First-principles data

| compound | space group | system | functional | remark | result | measured |
|---|---|---|---|---|---|---|
| TaW2Nb | F-43m | - | vdW-DF | - | near-Fermi-level density of states (DOS, window half-width ≈ 0.2 eV) 0.732 states/eV per atom | - |
| AgCuSn | I4/mmm, No. 139 | - | r2SCAN | - | near-Fermi-level density of states (DOS, window half-width ≈ 0.2 eV) 0.305 states/eV per atom | - |
| SrMgAl₄ | P6/mmm, No. 191 | +2% uniaxial strain along [11-20], other dimensions held | SCAN | - | near-Fermi-level density of states (DOS, window half-width ≈ 0.2 eV) 0.454 states/eV per atom | - |
| Zr3ScAu4 | I4mm | - | r²SCAN+SOC | - | near-Fermi-level density of states (DOS, window half-width ≈ 0.2 eV) 0.594 states/eV per atom | - |
| La₂NiP₂ | I4/mmm, No. 139 | +1.5% biaxial strain in the (100) plane | r²SCAN-L | - | near-Fermi-level density of states (DOS, window half-width ≈ 0.2 eV) 0.281 states/eV per atom; total energy per atom referenced to zero strain 3.409 meV/atom; ⟨σ∥⟩ (tension positive) 1.690 GPa | - |
| MgPd₅ | Cmmm, No. 65 | at 3 GPa | TASK | - | near-Fermi-level density of states (DOS, window half-width ≈ 0.2 eV) 0.904 states/eV per atom | - |
| In₃Sn₂ | P3̄m1, No. 164 | - | r2SCAN | - | near-Fermi-level density of states (DOS, window half-width ≈ 0.2 eV) 0.452 states/eV per atom | - |
| Ga3SbNAs3 | Amm2 | on the lattice of Ga3AlNAs3 | PBEsol | - | near-Fermi-level density of states (DOS, window half-width ≈ 0.2 eV) 0.323 states/eV per atom | - |
| Mg₂ScCu₃ | P4/mmm, No. 123 | - | r2SCAN | - | near-Fermi-level density of states (DOS, window half-width ≈ 0.2 eV) 0.433 states/eV per atom | - |
| TiNbPd₂ | P4/mmm, No. 123 | - | PBEsol | - | near-Fermi-level density of states (DOS, window half-width ≈ 0.2 eV) 1.003 states/eV per atom; ⟨vF⟩ 4.160 10⁵ m/s; G_VRH 71.38 GPa; E_Hill 190.8 GPa; elastic stiffness constant C11 232.3 GPa; elastic stiffness constant C12 184.2 GPa | - |
| WRu3C4 | R3m | - | PBEsol | - | near-Fermi-level density of states (DOS, window half-width ≈ 0.2 eV) 0.452 states/eV per atom; G_VRH 45.53 GPa; E_Hill 128.2 GPa; ν (Hill average) 0.408; polycrystalline P-wave velocity 5.450 km/s; shear sound speed (polycrystalline) 2.151 km/s | - |
| TiAlSi | Cmcm, No. 63 | - | PBEsol | - | near-Fermi-level density of states (DOS, window half-width ≈ 0.2 eV) 0.453 states/eV per atom; G_VRH 95.10 GPa; E_Hill 228.8 GPa; Drude plasma energy ħω_p averaged over directions 4.308 eV; product of resistivity and electron mean free path, averaged over directions 14.66 10⁻¹⁶ Ω m²; ν (Hill average) 0.203 | - |
| MgZr₂Au₃ | P4/mmm, No. 123 | on the lattice of MgTi2Au3 | mBEEF | - | near-Fermi-level density of states (DOS, window half-width ≈ 0.2 eV) 0.641 states/eV per atom | - |
| NbCd₂ | P6/mmm, No. 191 | - | AM05+SOC | - | near-Fermi-level density of states (DOS, window half-width ≈ 0.2 eV) 1.146 states/eV per atom; ⟨vF⟩ 2.180 10⁵ m/s | - |
| LaCoP | I41md | +0.8% biaxial strain in the (001) plane | r²SCAN+SOC | - | near-Fermi-level density of states (DOS, window half-width ≈ 0.2 eV) 1.020 states/eV per atom; total energy per atom referenced to zero strain 1.455 meV/atom; ⟨σ∥⟩ (tension positive) 1.407 GPa | - |
| Cu₂InSnSb₂ | R3m, No. 160 | on the lattice of Au2InSnSb2 | rev-vdW-DF2 | - | near-Fermi-level density of states (DOS, window half-width ≈ 0.2 eV) 0.561 states/eV per atom | - |
| WNiP | P6̄2m, No. 189 | - | OFR2 | doubtful: the average over energy may be far from the value at the Fermi level itself, and can even change the other way | near-Fermi-level density of states (DOS, window half-width ≈ 0.2 eV) 0.682 states/eV per atom | - |
| Ba₂Hg₃Ga | Pmm2, No. 25 | - | AM05 | doubtful | near-Fermi-level density of states (DOS, window half-width ≈ 0.2 eV) 0.459 states/eV per atom | - |
| Nb₂Pd₃ | Immm, No. 71 | +3% uniaxial strain along [010] | OFR2 | - | near-Fermi-level density of states (DOS, window half-width ≈ 0.2 eV) 0.740 states/eV per atom | - |
| W₂GaC | P6₃/mmc, No. 194 | - | PBEsol | - | near-Fermi-level density of states (DOS, window half-width ≈ 0.2 eV) 0.531 states/eV per atom | - |
| D019 Mn₃Ge | - | -2.25% uniaxial strain along [0001] | PBEsol+SOC | - | near-Fermi-level density of states (DOS, window half-width ≈ 0.2 eV) 1.173 states/eV per atom; largest local magnetic moment (spin contribution) 2.869 μB; maximum on-site orbital magnetic moment (absolute value) 0.007 μB | unstrained Mn3Ge (hexagonal, P63/mmc): ordered moment = 2 μB (for Mn, neutron diffraction) |
| NbMoSe₃Te | P3m1, No. 156 | -3% biaxial strain in the (0001) plane, other dimensions held | r²SCAN+D3(BJ) | - | near-Fermi-level density of states (DOS, window half-width ≈ 0.2 eV) 0.520 states/eV per atom; total energy per atom referenced to zero strain 26.16 meV/atom; ⟨σ∥⟩ (tension positive) -6.569 GPa | - |
| CuAl5 | P2/m | on the lattice of AgAl5 | MS2 | - | near-Fermi-level density of states (DOS, window half-width ≈ 0.2 eV) 0.383 states/eV per atom | - |
| TiPt₂Se₆ | P3̄m1, No. 164 | - | rev-vdW-DF2 | - | near-Fermi-level density of states (DOS, window half-width ≈ 0.2 eV) 0.260 states/eV per atom | - |
| MnCo2Sn | Fm-3m | -3% biaxial strain in the (001) plane | PBEsol | - | near-Fermi-level density of states (DOS, window half-width ≈ 0.2 eV) 0.349 states/eV per atom; ⟨vF⟩ 5.001 10⁵ m/s; spin polarization around the Fermi energy 70.82 %; largest local magnetic moment (spin contribution) 3.111 μB; total energy per atom referenced to zero strain 16.38 meV/atom; ⟨σ∥⟩ (tension positive) -6.954 GPa | unstrained MnCo2Sn (L2_1, Fm-3m): ordered moment = 3.6 μB (for Mn) |
| AlPt₂Si₂ | C2/m, No. 12 | - | HSE06 | - | near-Fermi-level density of states (DOS, window half-width ≈ 0.2 eV) 0.208 states/eV per atom; G_VRH 54.94 GPa; E_Hill 148.3 GPa; ν (Hill average) 0.350; polycrystalline P-wave velocity 4.920 km/s; shear sound speed (polycrystalline) 2.364 km/s | - |
| Co₂HfSi₂ | I4/mmm, No. 139 | +3.6% shear strain between [100] and [001] | vdW-DF3-opt2 | - | near-Fermi-level density of states (DOS, window half-width ≈ 0.2 eV) 0.539 states/eV per atom; total energy per atom referenced to zero strain 6.196 meV/atom; τ 4.193 GPa | - |
| TaNb2C2 | Immm | - | LDA | - | near-Fermi-level density of states (DOS, window half-width ≈ 0.2 eV) 0.358 states/eV per atom | - |
| ScZr₂Al | I4̄m2, No. 119 | - | SCAN | - | near-Fermi-level density of states (DOS, window half-width ≈ 0.2 eV) 0.734 states/eV per atom; ⟨vF⟩ 2.483 10⁵ m/s | - |
| Ir₂AuZn₃ | P4/mmm, No. 123 | - | rSCAN | - | near-Fermi-level density of states (DOS, window half-width ≈ 0.2 eV) 0.246 states/eV per atom | - |
| Ni₂CuAl | I4̄m2, No. 119 | - | HSE06 | - | near-Fermi-level density of states (DOS, window half-width ≈ 0.2 eV) 0.311 states/eV per atom; ⟨vF⟩ 7.965 10⁵ m/s | - |
| cobalt(II) selenide (CoSe) | P6₃/mmc, No. 194 | - | HLE17 | - | near-Fermi-level density of states (DOS, window half-width ≈ 0.2 eV) 0.703 states/eV per atom; ⟨vF⟩ 3.487 10⁵ m/s | - |